Calculated properties

Crystal; Space group; Method; Remark; Mixing enthalpy with respect to P4/nmm MnGaGe and P4/nmm MnAlGe [meV atom⁻¹]
Mn4Al3GaGe4; I4mm; HSE06; doubtful; 3.199